Crystal	Case	Functional	Remark	Result
Nb/AlN(10-10) contact	-	r2SCAN with HSE06 band edges	this method failed its lab check	n-SBH 2.59 eV; p-SBH 3.02 eV
ZnSnAs2(110)/ZnSnP2(110) heterostructure	-	HSE06 hybrid DFT	not checked against measurements	valence band offset (ZnSnAs2 relative to ZnSnP2) 0.42 eV; conduction band offset (ZnSnAs2 relative to ZnSnP2) -0.64 eV
film of Ir3Si(101) on Y2Si2O7(110)	-	r2SCAN+rVV10	this method failed a lab check: work of separation	work of separation per unit area 1.18 J/m^2
NiAl(110) coating on C49-structured TiSi2(010)	-	r2SCAN+rVV10	-	equilibrium interfacial distance d0 1.71 Å
film of YPt2(100) on tetragonal HfO2(100)	-	r2SCAN+rVV10	this method failed a lab check: work of separation	work of separation per unit area 2.41 J/m^2
MoSSe monolayer (Se side down) contacted by Fe(110)	-	r2SCAN+rVV10 with HSE06 band edges	this method failed a lab check: a barrier's change between two contacts, against spectra	n-SBH 0.898 eV; p-SBH 1.05 eV
Ag/diamond(110) contact	-	r2SCAN meta-GGA	-	interface energy per unit area 5.25 J/m^2
ZrNi3(0001) on top of RbNdSe2(0001)	-	r2SCAN+rVV10 with HSE06 band edges	this method failed a lab check: a barrier's change between two metals on one substrate; 4f levels left out	n-SBH 2.44 eV; p-SBH 0.07 eV
Si→In substitution at the WSi2(110)/Si(001) junction interface	1.12 x 10^14 cm^-2	HSE06 hybrid DFT	an idealized interface; the same calculation in r2SCAN failed its lab check	total energy with the impurity replacing Si in the interior of Si minus that with it at the main interface site 1.38 eV; energy difference ΔE (substitutional site in the 3rd Si atomic plane minus main interfacial site) 0.72 eV; total energy with the impurity replacing Si in the first atomic layer of WSi2 minus that with it at the main interface site 0.00 eV; relative energy when substituting for Si in the first Si atomic layer (main interface site = 0) 0.11 eV; relative energy (Si site in bulk-like WSi2 vs. main interface site) 2.31 eV
CaCd2Sb2(0001)/Ba2ZnN2(101) heterostructure	-	r2SCAN+rVV10 with HSE06 band edges	-	valence band offset (CaCd2Sb2 relative to Ba2ZnN2) 0.79 eV; conduction band offset (CaCd2Sb2 relative to Ba2ZnN2) 0.19 eV
film of ZrSiS(001) on BaNbO3(100)	-	r2SCAN+rVV10	-	work of separation per unit area 1.25 J/m^2; minimum interfacial distance 3.09 Å; contact potential difference 2.75 eV
monolayer BiOI on Pd(100)	-	r2SCAN+rVV10 with HSE06 band edges	this method failed a lab check: a barrier's change between two contacts, against spectra	p-SBH 2.303 eV
Ir(001) coating on ZrO2-terminated BaZrO3(001)	-	r2SCAN+rVV10	this method failed a lab check: a work of adhesion's change between two substrates	interface separation energy 1.88 J/m^2; Wad (capped at 2γ_metal) 1.88 J/m^2; contact angle θ 118 °
HfSSe/Mo0.75W0.25Se2 bilayer	-	r2SCAN+rVV10 with HSE06 band edges	-	conduction band offset (HfSSe relative to Mo0.75W0.25Se2) -1.002 eV
ScPd2Ga on O-terminated diamond(111)	-	r2SCAN meta-GGA	-	interface energy per unit area -5.10 J/m^2
P63/mmc Cr2AlC(0001) on P-3m1 CaMg2Sb2(0001)	-	r2SCAN+rVV10	this method failed a lab check: work of separation	work of separation per unit area 2.23 J/m^2
GdTaO4(001)/YScO3(100) heterostructure	-	r2SCAN+rVV10 with HSE06 band edges	4f levels left out	valence band offset (GdTaO4 relative to YScO3) -0.77 eV; conduction band offset (GdTaO4 relative to YScO3) -1.47 eV
crystalline MoTiN2 on a HfO2 substrate, with 2 interfacial O atoms per nm²	-	r2SCAN meta-GGA	a learned potential made the glass; this method failed its lab check	effective work function (EWF) 4.617 eV
P-3m1 La2O2S(0001) on Ia-3 Y2O3(110)	-	r2SCAN+rVV10 with HSE06 band edges	-	valence band offset (La2O2S relative to Y2O3) 0.96 eV; conduction band offset (La2O2S relative to Y2O3) -0.63 eV
Fd-3m CoAl2O4(111) on R-3m RbTmO2(0001)	-	r2SCAN+rVV10	-	work of separation per unit area 0.32 J/m^2; minimum interfacial distance 2.93 Å; interfacial dipole 3.18 eV
Ag2BaSnS4(001)/HoAuSn(110) heterostructure	-	r2SCAN+rVV10 with HSE06 band edges	4f levels left out	valence band offset (Ag2BaSnS4 relative to HoAuSn) -0.77 eV; conduction band offset (Ag2BaSnS4 relative to HoAuSn) 0.51 eV
Co(0001) coating on ZrSiO4(101)	-	r2SCAN+rVV10	-	equilibrium interfacial distance d0 2.17 Å
Si→Ga substitution at the ZrSi(001)/Si(111) junction interface	0.49 x 10^14 cm^-2	r2SCAN meta-GGA	an idealized interface; this method failed its lab check	ΔΦBn (doped − undoped) 0.10 eV
PtIn2 on GaSb(001)	-	r2SCAN with HSE06 band edges	this method failed its lab check	n-SBH 0.31 eV; p-SBH 0.23 eV
film of YPd3(110) on AgInS2(110)	-	r2SCAN+rVV10	this method failed a lab check: work of separation	work of separation per unit area 2.10 J/m^2
WSe2 monolayer with a Nd2Ti2O7 overlayer	-	r2SCAN with hybrid band edges	a learned potential made the glass; this method failed its lab check; 4f levels left out	conduction-band offset ΔEc (Nd2Ti2O7 minus WSe2) 1.732 eV; valence-band offset ΔEv (barrier for holes from WSe2 into Nd2Ti2O7) 1.704 eV
type-B CoSi2 contact on Si(111), CoSi2(111)∥Si(111), with As dopant atoms on interfacial Si sites	0.65 x 10^14 cm^-2	r2SCAN meta-GGA	an idealized interface; this method failed its lab check	ΔΦBn (doped − undoped) -0.11 eV
amorphous Ga0.9Hf0.1O1.55 on Ge7Sn	-	dielectric-dependent PBE0	a learned potential made the glass; this method failed its lab check	calculated band-gap energy of the gate insulator 4.871 eV
GaN with a BaCaO2 overlayer	-	r2SCAN with hybrid band edges	a learned potential made the glass	valence-band offset ΔEv (barrier for holes from GaN into BaCaO2) -0.268 eV
β-Al0.5In0.25Ga1.25O3–β-(Al0.75In0.25)2O3 heterointerface, strained to β-Al0.5In0.25Ga1.25O3 (−201)	-	a dielectric-dependent hybrid+SOC	-	conduction band offset (β-(Al0.75In0.25)2O3 relative to β-Al0.5In0.25Ga1.25O3) 0.739 eV; calculated energy gap of β-Al0.5In0.25Ga1.25O3 5.127 eV; calculated energy gap of β-(Al0.75In0.25)2O3 6.099 eV
amorphous B2Hf2O7 on GaN	-	r2SCAN with hybrid band edges	a learned potential made the glass; this method failed a lab check: barrier for electrons	conduction-band offset ΔEc (B2Hf2O7 minus GaN) 2.795 eV
crystalline NbTiN2 on a HfSiO4 substrate, with 7 interfacial O atoms per nm²	-	r2SCAN meta-GGA	a learned potential made the glass; this method failed its lab check	effective work function (EWF) 5.562 eV